Simulation summary

Q: What does PBE+D3(BJ) give for TiHf3Se8 in C2/m, no. 12?
A: The a is 12.02 Å, the lattice parameter b is 7.329 Å, the c is 8.743 Å, the density is 7.214 g/cm^3, the angle β between the conventional lattice vectors a and c is 133.4 deg and the mean layer spacing is 6.011 Å.

Task: estimate the PBE result for a (001) film of VPt2 (about 13 Å thick).
Answer: a 2.743 Å, lattice parameter b 3.819 Å, mean nearest-neighbor separation 2.705 Å and thickness excluding van der Waals radii 11.09 Å

Q: What does PBEsol give for a Mg-on-Ti substitution in A15 PtTi3 (substituted fraction x = 1/24)?
A: The a is 4.987 Å, the average distance from the dopant site to its 14 nearest neighbors is 2.920 Å and the relative change in mean atomic volume is 0.458 %.

Q: What does r2SCAN give for Pt substituting for Co in Ba2CoO4 in Pnma (1 in 4) (remark: not the ground state)?
A: The a is 7.700 Å, the lattice parameter b is 5.923 Å, the c is 10.51 Å, the average distance from the dopant site to its 4 nearest neighbors is 1.929 Å and the relative change in mean atomic volume is 1.817 %.

Task: estimate the PBEsol result for RbCl in Cmmm, no. 65 (ε_biaxial = -1.2%, strain plane (110)).
Answer: a 5.432 Å, lattice parameter b 5.543 Å and c 3.841 Å

Q: What does rev-vdW-DF2 give for MoTiS4 in P-6m2, no. 187?
A: The a is 3.239 Å and the c is 12.12 Å.

Q: What does PBEsol give for an In-on-Si substitution in ZnSiO3 in Ibam, no. 72 (doped with 12.5% indium)?
A: The a is 9.357 Å, the lattice parameter b is 11.04 Å, the c is 5.514 Å, the average distance from the dopant site to its 4 nearest neighbors is 2.015 Å and the relative change in mean atomic volume is 1.261 %.

Task: estimate the PBEsol result for a Te-on-Bi substitution (next to 2 La, 4 Mg and 1 Na) in Bi4LaMg4Na in P2/m, no. 10 (doped with 6.25% tellurium).
Answer: a 7.626 Å, lattice parameter b 4.784 Å, c 8.217 Å, average distance from the dopant site to its 7 nearest neighbors 3.141 Å and relative change in mean atomic volume -0.295 %

Task: estimate the PBEsol result for Se substituting for Te in cinnabar HgTe in P3121 (1 in 12).
Answer: a 4.499 Å, c 10.15 Å, average distance from the dopant site to its 4 nearest neighbors 2.812 Å and relative change in mean atomic volume -1.174 %

Task: estimate the PBEsol result for Pd3Pt2Ti3Si8 in Pm, no. 6.
Answer: a 5.062 Å, lattice parameter b 8.254 Å and c 5.442 Å

Q: What does PBEsol give for B substituting for C (next to 3 Nb and 3 Ta) in Ti2NbTa2C5 in R3m (20% B)?
A: The a is 3.124 Å, the c is 38.21 Å, the average distance from the dopant site to its 6 nearest neighbors is 2.255 Å and the relative change in mean atomic volume is 1.732 %.

Q: What does PBE give for Mg substituting for Ti (site 2 of 3) in ZrTi3Si4 in Pm (1 in 12)?
A: The a is 5.120 Å, the lattice parameter b is 3.686 Å, the c is 6.721 Å, the average distance from the dopant site to its 7 nearest neighbors is 2.704 Å and the relative change in mean atomic volume is 1.070 %.

Q: What does PBE give for Ge substituting for Si in beta-Si3N4 in P63/m (1 in 12)?
A: The a is 7.703 Å, the c is 2.940 Å, the average distance from the dopant site to its 4 nearest neighbors is 1.833 Å and the relative change in mean atomic volume is 1.447 %.

Task: estimate the PBEsol result for a Cl-on-P substitution in ThCr2Si2-type Co2LaP2 in I4/mmm, no. 139 (doped with 25% chlorine).
Answer: a 3.705 Å, c 11.26 Å, average distance from the dopant site to its 4 nearest neighbors 2.360 Å and relative change in mean atomic volume 0.613 %

Q: What does PBE give for a Ge-on-Pb substitution in PX-phase TiPbO3 (substituted fraction x = 1/8)?
A: The a is 12.73 Å, the c is 3.781 Å, the average distance from the dopant site to its 5 nearest neighbors is 2.372 Å and the relative change in mean atomic volume is 0.194 %.

Task: estimate the PBEsol result for a Zn-on-Co substitution in NiPdCo in P-3m1, no. 164 (doped with 12.5% zinc).
Answer: a 2.596 Å, c 12.42 Å, average distance from the dopant site to its 12 nearest neighbors 2.578 Å and relative change in mean atomic volume 0.789 %

Q: What does r2SCAN give for a Li-on-Zn substitution in Zn2Mg2SiGeS8 in C2/m, no. 12 (substituted fraction x = 1/4)?
A: The a is 12.63 Å, the lattice parameter b is 7.146 Å, the c is 7.222 Å, the average distance from the dopant site to its 6 nearest neighbors is 2.512 Å and the relative change in mean atomic volume is -0.349 %.

Q: What does PBEsol give for Ba3AlNbO7 in I4mm?
A: The a is 3.980 Å and the c is 21.87 Å.

Q: What does PBEsol give for TiNbO4 in Cmmm, no. 65?
A: The a is 6.620 Å, the lattice parameter b is 6.755 Å, the c is 2.956 Å, the density is 5.144 g/cm^3, the mean nearest-neighbor separation is 1.982 Å and the shortest interatomic distance d_min is 1.970 Å.

Q: What does r2SCAN give for a C-on-N substitution in Th3P4-type Hf3N4 (substituted fraction x = 1/16)?
A: The a is 6.693 Å, the average distance from the dopant site to its 9 nearest neighbors is 2.411 Å and the relative change in mean atomic volume is 0.359 %.

Task: estimate the PBE result for ScGaN2 in Cm (under +1% of biaxial strain in the (11-20) plane).
Answer: a 5.932 Å, lattice parameter b 3.363 Å and c 5.366 Å

Q: What does PBEsol give for Cd2Hg4S3Te3 in P3m1?
A: The a is 4.371 Å and the c is 21.48 Å.

Task: estimate the PBEsol result for GeSiO4 in Pmmm, no. 47.
Answer: a 2.785 Å, lattice parameter b 6.097 Å and c 6.111 Å

Q: What does PBE give for As substituting for N (site 1 of 3) in GaAl5N6 in P31m (1 in 18)?
A: The a is 5.521 Å, the c is 5.148 Å, the average distance from the dopant site to its 4 nearest neighbors is 2.270 Å and the relative change in mean atomic volume is 4.771 %.

Task: estimate the r2SCAN result for ZnTe in F-43m.
Answer: a 6.112 Å, density 5.615 g/cm^3, mean nearest-neighbor separation 2.646 Å and shortest interatomic distance d_min 2.646 Å
When it is measured, a = 6.104 Å (300 K) and the density is 5.636 g/cm³ (zincblende).

Q: What does PBEsol give for an As-on-Se substitution in FeSe in P63/mmc, no. 194 (doped with 12.5% arsenic)?
A: The a is 3.695 Å, the c is 4.869 Å, the average distance from the dopant site to its 6 nearest neighbors is 2.441 Å and the relative change in mean atomic volume is -1.646 %.

Task: estimate the PBE result for TiC in P63/mmc, no. 194.
Answer: a 3.614 Å and c 4.287 Å
When it is measured, a = 3.06 Å (hexagonal martensite, deformation-induced martensite).

Q: What does PBEsol give for a C-on-N substitution (next to 4 Nb and 2 Ta) in NbTaN2 in Pmm2, no. 25 (doped with 12.5% carbon)?
A: The a is 2.859 Å, the lattice parameter b is 2.941 Å, the c is 5.097 Å, the average distance from the dopant site to its 6 nearest neighbors is 2.214 Å and the relative change in mean atomic volume is 0.574 %.

Q: What does PBEsol give for a Ge-on-As substitution in zircon-type LuAsO4 (substituted fraction x = 1/8)?
A: The a is 6.959 Å, the c is 6.239 Å, the average distance from the dopant site to its 4 nearest neighbors is 1.757 Å and the relative change in mean atomic volume is 0.344 %.

Task: estimate the LDA result for orthorhombic PtSi in Pnma.
Answer: a 5.570 Å, lattice parameter b 3.599 Å and c 5.891 Å
Experiment gives it a = 5.93 Å (oP8, on the paper's own axes).

Task: estimate the PBEsol result for NbTaK2O6 in Pm, no. 6.
Answer: a 4.006 Å, lattice parameter b 3.980 Å, c 7.994 Å and angle β between the conventional lattice vectors a and c 90.05 deg

Task: estimate the PBEsol result for a Zn-on-Ga substitution (site 2 of 2) in Ga2InScO6 in R3, no. 146 (doped with 25% zinc).
Answer: a 5.220 Å, c 13.99 Å, average distance from the dopant site to its 6 nearest neighbors 2.095 Å and relative change in mean atomic volume 1.127 %